Simulation summary

Crystal & Symmetry & Theory & Result \\
\hline
zinc metastannate (ZnSnO3) & C2/m & SevenNet-0 (machine-learned potential) & G_Hill 41.95 GPa; aggregate Young's modulus Y (VRH) 112.2 GPa \\
SnSi4C3Ge2 & Cm & PET-OMat-S (machine-learned potential) & G_Hill 56.88 GPa; aggregate Young's modulus Y (VRH) 142.5 GPa; polycrystalline Poisson's ratio ν (Hill average) 0.253 \\